Computed values

As substituting for Se in a sheet of FeSe (25% As) was studied in r²SCAN (remark: doubtful), where its N(E) within ~0.4 eV of E<sub>F</sub> equals 0.881 states/eV per atom, its total spin magnetic moment of the cell equals 7.168 Bohr magnetons and its maximum local spin moment equals 1.939 Bohr magnetons.
The (100) surface of Ti2SeS (space group Imm2) (8.2 Å film) was studied in PET-MAD-S 1.6 (machine-learned potential), where its specific surface energy equals 1.40 J m-2.
the scandium aluminum nitride Sc<sub>3</sub>AlN<sub>4</sub> (space group P-43m) was studied in MACE-MPA-0 (machine-learned potential), where its enthalpy of mixing ΔH<sub>mix</sub> from the F-43m end members AlN and ScN equals 87.53 meV per atom.
Within HSEsol, Y<sub>3</sub>C<sub>2</sub>I (space group P-3m1) (remark: doubtful: the step to a band edge, which was taken from another method's bands, may not hold here) is found to have a calculated band gap of 1.01 eV.
Neutral Al on the Sb site in Al<sub>4</sub>PAs<sub>2</sub>Sb (space group R3m) (32-atom host supercell) was studied in PBEsol, where its mean outward NN displacement Δr around the defect equals -0.058 Å and its maximum host-atom displacement equals 0.138 Å.
A free-standing 2D crystal of Sb<sub>2</sub>SeTe<sub>2</sub> (space group Pm) (3L) was studied in PBE+D3(BJ), where its energy of cleavage equals 0.42 J m-2.
A (111) slab of gray tin (tin) (H-terminated 11.3 Å slab) was studied in PBEsol, where its slab thickness between the outermost non-H nuclei equals 8.343 Å and its minimum interatomic distance excluding H atoms equals 2.809 Å.
A (110) slab of scandium indium nitride Sc<sub>3</sub>In<sub>2</sub>N<sub>5</sub> (space group I4/mmm) (thickness t = 9.1 Å) was studied in PBEsol, where its EA equals 3.41 eV.
Within HSE06, a free-standing 2D crystal of Sb<sub>2</sub>STe<sub>2</sub> (remark: doubtful) is found to have an E<sub>vac</sub> − E<sub>VBM</sub> of 5.92 eV.
Within MACE-MPA-0 (machine-learned potential), the intermetallic AuIn<sub>4</sub>(001) surface (space group Ccce) (thickness t = 12.8 Å) is found to have a specific surface energy of 0.51 J m-2.
Within non-SCC DFTB+LJ (tight binding), a sheet of 3R-MoS2 (space group R3m) (1 layer) is found to have a calculated direct band gap of 2.105 eV.
Within PBE, the (010) surface of Bi4PO4Cl (space group C2/m) (3.9 Å film) is found to have a calculated direct band gap of 1.257 eV.
Sn substituting for P (site 1 of 3) in Ga3Al3P5As (space group Pmm2) (1 in 10) was studied in LAK (remark: doubtful), where its total spin magnetic moment of the cell equals 0.333 Bohr magnetons and its maximum local spin moment equals 0.110 Bohr magnetons.
A C-on-N substitution in γ-germanium nitride (1 out of 16) was studied in PBE, where its a-axis lattice constant equals 8.341 Å, its average of the 4 shortest interatomic distances from the doping site equals 2.006 Å and its ΔV/V (per-atom volumes) equals 0.985 %.
the intermetallic CuInAl(110) surface (space group Fmmm) (thickness t = 4.4 Å) was studied in PET-MAD-S 1.6 (machine-learned potential), where its specific surface energy equals 0.90 J m-2.
Within PBEsol, the chalcopyrite copper indium sulfide(110) surface (thickness t = 9.9 Å) (remark: doubtful: it includes the strain energy of another functional's geometry) is found to have a specific surface energy of 0.58 J m-2.
Within BLYP, a (100) slab of strontium gold silicide SrAuSi<sub>3</sub> (space group I4mm) (thickness t = 4.4 Å) is found to have a work function φ of 3.69 eV.
IrPd3 (space group Pm-3m) was studied in PBEsol, where its compression modulus equals 250 GPa.
BaNbSbO<sub>6</sub> (space group P312) was studied in r²SCAN, where its compression modulus equals 92 GPa.
MgGe<sub>2</sub>O<sub>5</sub> (space group Cmcm) was studied in PBE+D3(BJ), where its m<sub>e</sub>* equals 0.29 mₑ.
A neutral N interstitial in Mg3ZnSi4N8 (space group P1) (32-atom cell) was studied in r2SCAN+D3(BJ)-ATM, where its calculated largest gap near E<sub>F</sub> equals 1.814 eV and its calculated HOMO-LUMO energy gap ΔE<sub>HL</sub> equals 1.127 eV.
the In<sub>3</sub>NPAs(100) surface (space group Imm2) (thickness t = 6.0 Å) was studied in SevenNet-0 (machine-learned potential), where its specific surface energy equals 0.48 J m-2.
Within WC, a (010) slab of hafnium tantalum niobium carbide HfTaNbC<sub>3</sub> (space group Imm2) (thickness t = 6.7 Å) is found to have a N(E) within ~0.2 eV of E<sub>F</sub> of 0.259 states/eV per atom.
the Al<sub>2</sub>AsSb(11-20) surface (space group R3m) (thickness t = 8.4 Å) was studied in PBEsol, where its specific surface energy equals 0.63 J m-2.
Within MACE-MPA-0 (machine-learned potential), the (110) surface of Li3Sb (space group Fm-3m) (4.6 Å film) is found to have a specific surface energy of 0.51 J m-2.
Within revPBE, a (001) film of FeB (about 8 Å thick) is found to have a magnetization M of 0.83 μB per atom.
Within PBEsol, the (010) surface of SnIn (space group C2/m) (6.7 Å film) is found to have a work function φ of 4.05 eV.
Within PET-OMat-S (machine-learned potential), HfZr2WO8 (space group P-4m2) is found to have a C44 of 54.76 GPa, a highest Gamma-point phonon wavenumber of the calculated cell of 661.0 cm-1, an enthalpy of mixing ΔH<sub>mix</sub> from the P-4m2 end members Hf<sub>3</sub>WO<sub>8</sub> and Zr<sub>3</sub>WO<sub>8</sub> of 0.551 meV per atom, a Voigt-Reuss-Hill Poisson ratio ν<sub>VRH</sub> of 0.284, a longitudinal sound velocity v<sub>l</sub> (polycrystalline) of 6.112 km s⁻¹ and a transverse sound velocity v<sub>t</sub> of the polycrystalline aggregate of 3.359 km s⁻¹.
Within PBE, a Ge-on-Si substitution (site 2 of 2) in G-phase V<sub>6</sub>Ni<sub>16</sub>Si<sub>7</sub> (1 out of 7) is found to have a substitution energy of 1.08 eV.
A free-standing 2D crystal of HfSn<sub>2</sub>SSe<sub>5</sub> (space group Cm) (1-layer-thick film) was studied in r2SCAN+D3(BJ), where its E<sub>vac</sub> − E<sub>VBM</sub> equals 6.27 eV.
the intermetallic MgAg<sub>2</sub>La(110) surface (space group Fm-3m) (thickness t = 10.1 Å) was studied in PBE, where its work function φ equals 2.74 eV.
Within PBE+D3, F substituting for O (2-fold site) in Al2H3P3O9 (space group P63/m) (1 in 18) is found to have a total spin magnetic moment of the cell of 1 Bohr magnetons and a maximum local spin moment of 0.682 Bohr magnetons.